First-principles data

Formula, Space group, Functional, Remark, Result
Pm-3m Ca3PN(110) on Aea2 Si2CN4(100), -, r2SCAN+rVV10 with HSE06 band edges, -, valence-band offset (Ca₃PN minus Si₂CN₄) 2.89 eV; conduction-band offset (Ca₃PN minus Si₂CN₄) -1.26 eV
orthorhombic ScAlO₃(100)/cubic CdS(110) interface, -, r2SCAN+rVV10, -, separation work 0.661 J/m²; shortest nearest-neighbour distance across the interface 2.18 Å; interface dipole -0.620 eV
c-BN(110)/cubic C(110) interface, -, r2SCAN+rVV10, -, shortest nearest-neighbour distance across the interface 1.52 Å
hexagonal Ti₂InN(0001) deposited on rhombohedral KLaTe₂(0001), -, r2SCAN+rVV10 with HSE06 band edges, this method failed a lab check: a barrier's change between two metals on one substrate, Schottky barrier height for electrons 2.02 eV; Schottky barrier height for holes -0.0588 eV
SrCu₂SiS₄, #152, r²SCAN, -, volume 19.9 Å³ per atom
monolayer PtSeS stacked on monolayer MoSeTe, -, r2SCAN+rVV10 with HSE06 band edges, -, conduction-band offset (PtSeS minus MoSeTe) -1.00 eV
tetragonal BaMoO₄(001)/tetragonal BaCu₂O₂(001) interface, -, r2SCAN+rVV10, -, separation work 0.940 J/m²; shortest nearest-neighbour distance across the interface 1.88 Å; interface dipole 0.466 eV
D019 YAl₃, #194, r²SCAN, -, work of adhesion W_ad on Mg(0001) (r2SCAN) 1.75 J/m²; r2SCAN interface energy with Mg(0001) 0.26 J/m²; W_ad/W_coh with Mg(0001) (r2SCAN) 1.43